First-principles data

ωB97M-V/SMD//B3LYP-D4 with 12 explicit outer waters predicts that the aqueous equilibrium [MoO4]²⁻ + HF + H2O ⇌ [MoO3F(OH)(H2O)]²⁻ (remark: not checked against measurements, and ωB97M-V/SMD's mean absolute error on binding constants is 1.8 log units) has a log10 of the equilibrium constant at 25 °C of -2.0 and a standard Gibbs energy of reaction at 25 °C of 11.2 kJ/mol.